| Compound | System | Theory | Remark | Result |
|---|---|---|---|---|
| bare anatase TiO2(101) | ordered monolayer of the sulfonic acid C8H18O3S (R-SO3H → RSO3* + H*, R = octyl, H* on a surface anion), 5.17 molecules per nm², 2 per cell | rev-vdW-DF2 | - | total number of gauche linkages in the tails 0 per cell; average number of bonds formed with the substrate 1 per molecule; mean bonding distance between oxygen in the molecule and titanium in the surface 1.97 Å |
| Hf0.5Zr0.5O2:Ca (Pca2₁, 3.12% cation-site substitution, 1.56% of O sites vacant for charge balance) | coherently strained (001) film, -1% biaxial, disorder represented by one Zr16Hf15CaO63 quasirandom cell, single ferroelectric domain, 1-axis long, 3-axis parallel to the fluorite-referenced polarization | r2SCAN | not checked against measurements | piezoelectric stress coefficient e33 -0.90 C m⁻²; piezoelectric stress coefficient e31 -1.03 C m⁻²; piezoelectric stress coefficient e32 -1.57 C m⁻²; piezoelectric stress coefficient e15 -0.12 C m⁻²; piezoelectric stress coefficient e24 0.71 C m⁻² |